First-principles data

Calculations on HRu<sub>3</sub> (P6<sub>3</sub>/mmc, No. 194) with DFT-r2SCAN yield a formation energy from the elements of 0.07 eV/atom.
Calculations on Bi<sub>2</sub>Mg<sub>4</sub>O<sub>9</sub> (P-3c1, No. 165) with DFT-HSE06 yield a computed bandgap energy of 2.85 eV.